Calculations on the etch step Cl(g) → Cl (on its neighbour Si), with the surface's Si-Si parted (the first reaction of Cl• near the Si-Si dimer bond of (*O)(*Si)(*SiCl)SiCl; O inserted in one of its back bonds) on dimer-reconstructed Si(100)-(2×1) surface with each dimer atom capped by one Cl (simulation cell with a 1.18 nm² cross-section parallel to the surface) with HSE06-D3(BJ)//r2SCAN+rVV10 (remark: not checked against measurements; without the halogen atom's spin-orbit coupling) yield a ΔE from the separated reactants to the product of -1.43 eV.